Formula & Symmetry & Theory & Result \\
\hline
PtS & P42/mmc & GGA-PBEsol & shear modulus (VRH average) 33.78 GPa; isotropic Young's modulus in the Voigt–Reuss–Hill (VRH) scheme 94.24 GPa; elastic stiffness c11 211.2 GPa; elastic stiffness c12 66.22 GPa; elastic stiffness c13 139.8 GPa \\
GaSc$_3$InN$_5$ & Imm2 & GGA-PBEsol & shear modulus (VRH average) 116.9 GPa; isotropic Young's modulus in the Voigt–Reuss–Hill (VRH) scheme 294.7 GPa; VRH Poisson's ratio 0.261; longitudinal wave velocity of the polycrystalline aggregate 7.878 km/s; polycrystalline transverse sound velocity 4.483 km/s \\
GaB$_3$As$_3$Sb & P3m1 & optB88-vdW & shear modulus (VRH average) 74.46 GPa; isotropic Young's modulus in the Voigt–Reuss–Hill (VRH) scheme 175.6 GPa; elastic stiffness c11 194.6 GPa; elastic stiffness c12 41.65 GPa; elastic stiffness c13 25.38 GPa; elastic stiffness c33 250.2 GPa \\
RbBa$_2$AgBr$_6$ & R3 & MACE-MPA-0 (machine-learned potential) & shear modulus (VRH average) 3.30 GPa; isotropic Young's modulus in the Voigt–Reuss–Hill (VRH) scheme 9.28 GPa; elastic stiffness c11 23.74 GPa; elastic stiffness c12 16.27 GPa; elastic stiffness c13 14.35 GPa; elastic stiffness c33 16.40 GPa \\
BaSr$_5$O$_6$ & P$\bar{6}$2m & rigid-ion Morse (force field) & shear modulus (VRH average) 35.19 GPa; isotropic Young's modulus in the Voigt–Reuss–Hill (VRH) scheme 90.22 GPa; highest Γ-point phonon frequency of the simulation cell 515.7 1/cm; mixing energy relative to BaO and SrO in the P63/mmc structure 9.274 meV/atom; VRH Poisson's ratio 0.282; longitudinal wave velocity of the polycrystalline aggregate 4.707 km/s \\
ZrRhPdAl & F$\bar{4}$3m & PET-MAD-S 1.6 (machine-learned potential) & shear modulus (VRH average) 15.60 GPa; isotropic Young's modulus in the Voigt–Reuss–Hill (VRH) scheme 45.38 GPa; elastic stiffness c11 169.3 GPa; elastic stiffness c12 162.3 GPa; elastic stiffness c44 37.06 GPa; VRH Poisson's ratio 0.454 \\
TaZr2Mo5 & I4/mmm & PET-OMAD-S (machine-learned potential) & shear modulus (VRH average) 45.89 GPa; isotropic Young's modulus in the Voigt–Reuss–Hill (VRH) scheme 126.7 GPa; elastic stiffness c11 238.5 GPa; elastic stiffness c12 177.8 GPa; elastic stiffness c13 125.2 GPa; elastic stiffness c33 258.7 GPa \\
CuAgCdSnSTe$_3$ & P1 & PET-OMat-S (machine-learned potential) & shear modulus (VRH average) 15.52 GPa; isotropic Young's modulus in the Voigt–Reuss–Hill (VRH) scheme 41.54 GPa; highest Γ-point phonon frequency of the simulation cell 275.8 1/cm; mixing energy relative to Ag$_2$CdSnSTe$_3$ and Cu$_2$CdSnSTe$_3$ in the Cm structure -1.930 meV/atom; VRH Poisson's ratio 0.338; longitudinal wave velocity of the polycrystalline aggregate 3.362 km/s \\